When B2 RuZr is calculated with PBEsol, the incompressibility is 199 GPa.